Computed values

Calculations on an In atom (bonded to 6 O; 3.91 Å from the defect) at an O vacancy (charge +2; the missing O was bonded to 1 In, 1 Ga and 1 Zn; nearest metals Zn at 2.3 Å, Zn at 2.8 Å, Ga at 3.0 Å, Ga at 3.0 Å and In at 3.2 Å) in InGaZnO4 quenched into the amorphous state at 3 K ps⁻¹ with r²SCAN (remark: such values missed their lab check, which had only other elements; a learned potential made the glass) yield a C_Q(¹¹⁵In) of 202 MHz and an EFG asymmetry parameter η of 0.77.